Within r2SCAN molecular dynamics, a primary O recoil in HfO2 (baddeleyite-type monoclinic phase with a < b < c and β = 99°, 192-atom cell, T = 0 K, primary knock-on atom bonded to 3 Hf, launched ~3° off [001] and 69° from head-on with a bonded neighbour, aimed to miss the O atom 2.6 Å ahead by 1.0 Å) is found to have a peak displacement of the struck atom (11.9 eV recoil) of 2.06 Å, a peak displacement of the struck atom (14.3 eV recoil) of 2.28 Å, a peak displacement of the struck atom (17.2 eV recoil) of 2.54 Å, a peak displacement of the struck atom (20.6 eV recoil) of 3.31 Å and a peak displacement of the struck atom (22.6 eV recoil) of 4.08 Å.